{"compound": "hexagonal Zr3TiWSi3", "space_group": "P-6c2", "method": "OFR2", "near-Fermi-level density of states (DOS, window half-width ≈ 0.4 eV) [states/eV per atom]": 0.599}
{"compound": "trigonal CsMgTlCl6", "space_group": "P312", "system": "(11-20) surface plane, 9.9 Å slab", "method": "HSE", "mean NN distance [angstrom]": 2.560, "z_max − z_min of the slab's atomic positions [angstrom]": 10.01, "smallest interatomic separation [angstrom]": 2.284}
{"compound": "Ra2AsI", "space_group": "R-3m", "system": "(11-20) surface, 9.8 Å film", "method": "HISS", "EA [eV]": 1.92}
{"compound": "tetragonal Ca2ZnGa3Al4", "space_group": "P-4m2", "system": "Sn dopant on a Ga site (4-fold site), 1 of 12 replaced", "method": "GGA-PBEsol", "energy of substitution [eV]": 0.47}
{"compound": "Hf3TiS6Se2", "space_group": "Cm", "system": "sheet, 1 layer", "method": "HSE06+D3", "calculated Eg^dir [eV]": 1.281}
{"compound": "tetragonal Ag5Cu3", "space_group": "I4mm", "system": "(100) surface plane, 3.9 Å slab", "method": "r²SCAN", "work function φ [eV]": 4.46}
{"compound": "tetragonal Cu4CrSe4", "space_group": "I-42m", "system": "neutral missing Cr atom, cell size N_atoms = 36", "method": "PBEsol+DMFT", "remark": "doubtful: differences from other cells or methods may come from unequal k-meshes, smearings or other settings", "highest long-lived on-site d-electron moment in the paramagnetic (PM) phase [μB]": 2.733, "highest instantaneous on-site magnetic moment of the d electrons [μB]": 3.236}
{"compound": "IrPt23Ag8", "space_group": "P4/mmm", "method": "r²SCAN", "near-Fermi-level density of states (DOS, window half-width ≈ 0.4 eV) [states/eV per atom]": 0.800}